{"formula": "intermediate in the aqueous cleavage of the Si-O bond of Si(CH3)3-OSi(OH)3 (a cluster model of a silylated oxide or low-k film) by HF", "case": "3 further explicit waters, etchant at 1 mol/L, associative path; at this point: adduct", "xc": "B3LYP-D4/C-PCM", "Si–O_LG distance (LG: leaving group) [angstrom]": 1.853, "new Si–F bond length [angstrom]": 1.969, "angle subtended at the central atom by the added group and the leaving group [°]": 171}
{"formula": "clean copper (111) surface", "case": "methoxo(methyl)bis(methylcyclopentadienyl)hafnium adsorbed on a full inhibitor layer of butanethiol (bound by BuSH → C4H9S* + ½ H2; 6.1 per nm²), less one molecule per cell,, supercell area 1.48 nm², p_gas = 10 Pa", "xc": "transition-state theory on optB88-vdW//r2SCAN+rVV10", "remark": "not checked against measurements; with estimated vibrations", "log10 θ_mol,eq (fractional, non-reactive) at 250 °C": -6.6}